Computed values

Crystal & Space group & System & measured & Method & Remark & Theoretical band gap Eg [eV] \\
\hline
NdOI & No. 129 & lattice fixed to that of NdOAt & - & HSE06+D3(BJ) & - & 3.5 \\
PdAuSb2 & No. 164 & at 2 GPa & - & hybrid DFT (HSE06) & - & 0.0 \\
GdCo2Ge2 & No. 139 & - & - & hybrid DFT (HSE06) & not the ground state & 0.0 \\
CO2 (carbon dioxide) & No. 136 & at 6 GPa & - & HSE06+D3 & - & 8.6 \\
Sc2FeGa4Sn2 & No. 139 & under biaxial strain of +0.75% in the (001) plane & - & hybrid DFT (HSE06) & - & 0.0 \\
In4Se5S3 & No. 8 & Cm atomic arrangement with 40% mixed pairs & - & HSE06+D3 & - & 1.0 \\
Hf2Mn & No. 12 & lattice fixed to that of Hf2Mo & - & hybrid DFT (HSE06) & - & 0.0 \\
RuO2 & P42/mnm & +1% biaxial strain in the (110) plane & unstrained RuO2 (rutile, P42/mnm): band gap = 0 eV (metallic, no gap) & MS-B86bl & - & 0.0 \\
Y2Hf3TiRh6 & No. 107 & - & - & AM05 & - & 0.0 \\
Ba2PdS & No. 166 & - & - & M05 & - & 1.7 \\
VMnFeGa & No. 216 & - & - & rVV10 & - & 0.0 \\
Pt4GeSi & No. 123 & - & - & hybrid DFT (HSE06) & - & 0.0 \\
Li2HCl & No. 166 & under biaxial strain of +2% in the (0001) plane & - & HSE06@PBE & - & 5.0 \\
Ba3SrFe2Se9 & No. 156 & at 1.5 GPa & - & HSE12s & not the ground state & 0.0 \\
Sr2AuO2I & R-3m & on the lattice of Ba2AuO2I & - & DFT-PBEsol & - & 2.4 \\
K4NiO4 & C2/m & spins alternating (110) planes & - & hybrid DFT (HSE06) & - & 1.6 \\
Zn2CdHgSe4 & No. 121 & - & - & HSEsol & - & 1.3 \\
HMnOI & No. 26 & under biaxial strain of -3% in the (010) plane & - & r2SCAN+rVV10 & - & 1.6 \\
Nb6AlGa & No. 115 & - & - & DFT (r2SCAN) & - & 0.0 \\
Cr2Au5Si & No. 55 & - & - & DFT (LDA) & not the ground state & 0.0 \\
Na2CdSiSeS3 & No. 36 & - & - & hybrid DFT (HSE06) & - & 3.3 \\
Hg4ZnSe4Te & No. 44 & under biaxial strain of +2% in the (001) plane & - & HSEsol & - & 0.0 \\
RbPbBi & P63mc & on the lattice of RbSnBi & - & DFT-PBEsol & - & 0.2 \\
H4PbNCl3 & No. 146 & - & - & DFT-PBEsol & - & 2.6 \\
CsBiF4 & C2 & - & - & DFT (r2SCAN) & - & 5.3 \\
La4O3 & I4/mmm & -0.5% biaxial strain in the (001) plane & - & DFT (r2SCAN) & - & 0.0 \\
CTe2 (carbon ditelluride) & No. 136 & at 3 GPa & - & hybrid DFT (HSE06) & - & 0.5 \\
NbWMn4 & No. 164 & under biaxial strain of +1% in the (0001) plane & - & r2SCAN+SOC & - & 0.0 \\
ZnH2 (zinc hydride) & No. 136 & - & - & DFT-PBEsol & - & 0.8 \\
TiReSe4 & No. 164 & - & - & DFT (LDA) & - & 0.0 \\
Pb3GeS4 & No. 31 & - & - & hybrid DFT (HSE06) & - & 1.7 \\
YCoF6 & No. 148 & lattice fixed to that of InCoF6 & - & DFT (r2SCAN) & - & 0.0 \\